## molybdenum nickel silicide (MoNiSi) (F-43m, #216), (110) slab, 5.9 Å film
BLYP results
DOS within ~0.2 eV of E_F: 0.817 states/eV per atom
DOS spin polarization near E_F: 43.19 %
maximum spin magnetic moment on a single atom: 0.775 Bohr magnetons

## intermetallic PdAuSn8 (C222, #21)
revPBE results
DOS within ~0.2 eV of E_F: 0.379 states/eV per atom